Calculated properties

- Tl2Ga2Se3Te (R3m), (0001) plane strained biaxially by +2.4%: r²SCAN+D3(BJ) E(ε) − E(0) 8.043 meV atom⁻¹, average in-plane stress (tensile positive) 1.780 GPa
- In3GaS4 (Cmcm): PBEsol theoretical bandgap 0.30 eV
- PdSi2 (Fm-3m): OFR2 density of states within about 0.4 eV of the Fermi energy 0.291 states/eV per atom
- Sr2AsI (R-3m): TM volume per atom 35.2 A^3/atom
- TiCuPtAl (F-43m): HSE06 volume per atom 14.3 A^3/atom
- BaSrPd2Al4 (Amm2): r²SCAN+SOC ΔH_f -0.65 eV per atom
- KAlSnO4 (I-4): r²SCAN+D3(BJ)-ATM (remark: without LO-TO splitting) top zone-centre optical mode 843 1/cm
- Ga2TeSH2 (P1): r²SCAN+D3(BJ) ρ 3.910 g cm⁻³, average nearest-neighbor distance ⟨d_NN⟩ 1.859 Å, lattice parameter along the a axis 3.840 Å, b 6.583 Å, unit-cell parameter c 10.77 Å, mean nearest-neighbour (NN) distance of sulfur for a coordination number of 3 2.365 Å